Simulation summary

Within r2SCAN, NbSi2N4 (space group P63/mmc) (remark: the magnetic order is undecided) is found to have a magnetic moment of 0.1 μB/atom.
Within r2SCAN, Cs$_4$PdHgSb$_2$ (space group C2/m, #12) is found to have a magnetic moment of 0.0 μB/atom.
Within r2SCAN, Ti$_3$In (space group Fm$\bar{3}$m, #225) is found to have a magnetic moment of 0.6 μB/atom.
Within r2SCAN+U, Bi2NiFeO6 (space group P4mm) is found to have a magnetic moment of 0.0 μB/atom.
TaBeB (space group P-6m2) was studied in PBE, where its magnetic moment equals 0.0 μB/atom.
Within r2SCAN+U, RbAgMnF$_6$ (space group F$\bar{4}$3m, #216) is found to have a magnetic moment of 0.0 μB/atom.
Within r2SCAN+U, FePd2O6 (space group P3) is found to have a magnetic moment of 0.1 μB/atom.
Sr2FeRhO6 (space group R-3m) was studied in r2SCAN, where its magnetic moment equals 0.5 μB/atom.
Within r2SCAN, CsCl-type caesium auride (space group Pm$\bar{3}$m, #221) is found to have a magnetic moment of 0.0 μB/atom.
Within r2SCAN, NaCaSb (space group Pnma) is found to have a magnetic moment of 0.0 μB/atom.
Within r2SCAN, Ti$_3$Pt$_3$Al$_2$ (space group R$\bar{3}$m, #166) is found to have a magnetic moment of 0.3 μB/atom.
Ba2B5O9Cl (space group Cc) was studied in r2SCAN, where its magnetic moment equals 0.0 μB/atom.
AcSiO2N (space group C2) was studied in r2SCAN, where its magnetic moment equals 0.0 μB/atom.
NaVW$_2$O$_8$ (space group P2, #3) was studied in r2SCAN+U, where its magnetic moment equals 0.0 μB/atom.
RbIF$_4$ (space group I4/mcm, #140) was studied in r2SCAN+rVV10, where its magnetic moment equals 0.0 μB/atom.
ordered Rb$_{0.5}$K$_{1.5}$S (space group R3m, #160) was studied in r2SCAN, where its magnetic moment equals 0.0 μB/atom.
RbTaF6 (space group R-3m) was studied in r2SCAN, where its magnetic moment equals 0.0 μB/atom.
Within r2SCAN+rVV10, LiFeScSe$_3$ (space group P6$_3$22, #182) is found to have a magnetic moment of 0.0 μB/atom.
Within r2SCAN+rVV10, dysprosium oxysulfide (space group P$\bar{3}$m1, #164) (remark: 4f moments left out) is found to have a magnetic moment of 0.0 μB/atom.
K$_2$YBiSe$_4$ (space group P2/m, #10) was studied in r2SCAN+rVV10, where its magnetic moment equals 0.0 μB/atom.
Tl$_3$PbF$_5$ (space group P4/nmm, #129) was studied in r2SCAN+rVV10, where its magnetic moment equals 0.0 μB/atom.
YAgTe$_2$ (space group P3m1, #156) was studied in r2SCAN+rVV10, where its magnetic moment equals 0.0 μB/atom.
SrCeN$_2$ (space group Pmm2, #25) was studied in r2SCAN, where its magnetic moment equals 0.0 μB/atom.
BaHgPb (space group P3m1) was studied in r2SCAN, where its magnetic moment equals 0.0 μB/atom.
Li2ZnO2 (space group P21/m) was studied in r2SCAN, where its magnetic moment equals 0.0 μB/atom.
Within PBE, MoAl (space group P4/nmm, #129) is found to have a magnetic moment of 0.0 μB/atom.
NpGa$_2$ (space group P6$_3$/mmc, #194) was studied in r2SCAN, where its magnetic moment equals 0.0 μB/atom.
Within r2SCANh, HfTi$_2$O$_6$ (space group P$\bar{3}$1m, #162) is found to have a magnetic moment of 0.0 μB/atom.
LaMnNi$_3$Pd (space group P6$_3$/mmc, #194) was studied in r2SCAN, where its magnetic moment equals 0.8 μB/atom.
FeCo$_5$Ge$_6$ (space group Cmmm, #65) was studied in r2SCAN, where its magnetic moment equals 0.3 μB/atom.
Within r2SCAN+rVV10, Cs$_2$AgFeBr$_6$ (space group P$\bar{3}$m1, #164) is found to have a magnetic moment of 0.0 μB/atom.
MnHfV$_2$O$_8$ (space group I$\bar{4}$m2, #119) was studied in r2SCAN+U, where its magnetic moment equals 0.0 μB/atom.